formula, space group, case, lab value, method, remark, result
ordered CdSe₀.₅Te₀.₅, R3m, +2% biaxial strain in the (0001) plane, -, DFT-PBEsol, -, strain perpendicular to the (0001) plane -1.709 %
LaYO3, P3m1, "-3.6% biaxial strain in the (11-20) plane, other dimensions held", -, B3LYP, -, "computed direct gap Eg,dir 6.387 eV"
BaPbHf₂O₆, Cm, -, -, DFT-PBEsol, doubtful: it relaxed to a cell whose proportions differ from the given one's by over 8%, hole effective mass (harmonic mean over directions) 1.593 mₑ
Sb2WO6, Aea2, +1.5% biaxial strain in the (010) plane, -, DFT-PBEsol, -, longest Sb bond length in the first coordination shell 2.393 Å; strain perpendicular to the (010) plane -2.242 %
InPS₃, Immm, -, -, mBJ, doubtful, electron band mass 1.05 mₑ
ZnTe, P63mc, -, "ZnTe (sphalerite, F-43m): band gap = 2.2 eV", HSE06@PBE, -, "computed direct gap Eg,dir 2.103 eV"
ordered Sc₀.₇₅In₀.₂₅N, P4̄3m, "+1% biaxial strain in the (111) plane, other dimensions held", -, PET-OMat-S+D3(BJ) (machine-learned potential), -, E(ε) − E(0) 2.897 meV/atom; average of the two in-plane principal stresses (tension taken as positive) 3.075 GPa
LiBrF, I4/mmm, -, -, DFT-PBEsol, -, "calculated density 3.441 g/cm³; mean nearest-neighbour distance 1.995 Å; unit-cell edge length a 3.351 Å; c-axis length 18.20 Å; ⟨dNN⟩ (Li site, 5-fold coordination) 2.263 Å"